{"compound": "monoclinic HfO2", "space_group": "P21/c", "system": "Sc on Hf's site next to Y on Hf's site, charge -1, spin 1/2, about C1 symmetry, nucleus: O with 1 Sc at 2.15 Å and 2 Hf at 2.17 to 2.22 Å, with the most spin", "method": "PBEsol on HSE06 geometries", "remark": "this charge is never the stable one", "a_iso(¹⁷O) [MHz]": -18.2, "¹⁷O dipolar hyperfine coupling T (A∥ = a_iso + 2T) [MHz]": -71.4, "eQV_zz/h at the ¹⁷O nucleus [MHz]": -7.68, "local spin population from Voronoi analysis [electrons]": 0.488}
{"compound": "α-Al2O3", "system": "Ge(Al)–N(O) center, charge +1, spin 1/2, about C1 symmetry, nucleus: O with 4 Al at 1.86 to 2.05 Å, 2.7 Å from the atom with the most spin, mean of 2 alike", "method": "r²SCAN on HSE06 geometries", "remark": "in a test radical the isotropic part was over 25% off the all-electron value", "a_iso(¹⁷O) [MHz]": -15.0, "¹⁷O dipolar hyperfine coupling T (A∥ = a_iso + 2T) [MHz]": -8.46}
{"compound": "monoclinic ZrO2", "system": "N(O)–Ta(Zr) center, charge +1, spin 1/2, on the O site with 3 Zr at a mean 2.09 Å, about C1 symmetry, nucleus: O with 1 Ta at 2.20 Å and 3 Zr at 2.20 to 2.30 Å, 2.84 Å from the atom with the most spin", "method": "DD-PBE0 on HSE06 geometries", "remark": "this charge is never the stable one", "a_iso(¹⁷O) [MHz]": -8.27, "¹⁷O dipolar hyperfine coupling T (A∥ = a_iso + 2T) [MHz]": -3.90, "eQV_zz/h at the ¹⁷O nucleus [MHz]": -1.77, "local spin population from Voronoi analysis [electrons]": 0.023}